Simulation summary

[PBEsol] (100) tetragonal Pd6CuAs surface in I4/mmm, t_film = 10.1 Å: work function = 5.07 eV